Computed values

compound, system, theory, remark, core-level Zn 2p binding-energy shift (relative to its element's mean in the defect-free film) [eV]
amorphous Ga-Zn oxide (Ga:Zn = 1:2), "Zn atom (neighbours O at 1.95, 1.96 and 2.05 Å; H at 1.64 Å; nearest metal Zn at 2.65 Å; 1.64 Å from the defect) at an O vacancy holding two H (charge +2; as one H on metal and a hydroxyl; the missing O was bonded to 1 Ga and 3 Zn; nearest metals Zn at 1.7 Å, Zn at 2.0 Å, Zn at 2.9 Å, Ga at 3.0 Å and Zn at 3.1 Å)", LAK ΔSCF on r2SCAN geometries, "not checked against measurements; a learned potential made the glass; includes a lasting rearrangement of the glass; without the cell's charged background, about 0.2 eV higher per unit of positive charge", 0.92
amorphous Ga-Zn oxide (Ga:Zn = 1:5), "Zn atom (neighbours O at 1.92 and 2.05 Å; H at 1.77 Å; nearest metal Zn at 2.35 Å; 1.53 Å from the defect) at an O vacancy with one H 2.6 Å away (charge -1; as H on metal; the missing O was bonded to 1 Ga and 2 Zn; the metals nearest to the vacant site are Zn at 1.4 Å, Zn at 1.5 Å, Zn at 1.8 Å, Ga at 2.5 Å and Zn at 2.9 Å)", HSE06 ΔSCF on r2SCAN geometries, "not checked against measurements; a learned potential made the glass; it may ionize in a larger cell; metals trap two of the electrons, and in HSE06 such forms are almost never as stable as charge +1; without the cell's charged background, about 0.2 eV higher per unit of positive charge", 0.39
a-In-Zn-O (cation ratio In:Zn = 1:1), "Zn atom (neighbours O at 1.89, 1.97 and 2.06 Å; H at 1.60 Å; nearest metal Zn at 2.80 Å; 1.6 Å from the defect) at interstitial H (charge -1; as H on metal; nearest metals Zn at 1.6 Å, In at 2.0 Å, Zn at 2.4 Å, Zn at 2.7 Å and Zn at 3.1 Å)", HSE06 ΔSCF on r2SCAN geometries, "not checked against measurements; a learned potential made the glass; usually not the lowest form at this charge; includes a lasting rearrangement of the glass; without the cell's charged background, about 0.2 eV higher per unit of positive charge", -0.17
"amorphous multicomponent oxide with In, Ga and Zn cations in a mole ratio of 1:1:2", "Zn atom (neighbours O at 1.96, 2.00 and 2.01 Å; H at 1.60 Å; nearest metal Zn at 2.73 Å; 1.6 Å from the defect) at an O vacancy holding one H (charge -1; as H on metal; the missing O was bonded to 1 Ga and 2 Zn; nearest metals Zn at 1.6 Å, Ga at 1.7 Å, Zn at 2.1 Å, Zn at 3.2 Å and Ga at 3.3 Å)", r2SCAN ΔSCF, "not checked against measurements; a learned potential made the glass; it may ionize in a larger cell; metals trap two of the electrons, and in HSE06 such forms are almost never as stable as charge +1; without the cell's charged background, about 0.2 eV higher per unit of positive charge", -0.07